DFT results

| Compound | Symmetry | Case | Functional | Result |
|---|---|---|---|---|
| Cd2Zn3Se5 | R3m, rhombohedral | at the lattice parameters of Cd2Zn3S5 | r²SCANh | theoretical electronic band gap 2.15 eV |
| Bi2AsSe2 | C2/m, monoclinic | - | TM | formation energy per atom -0.28 eV/atom |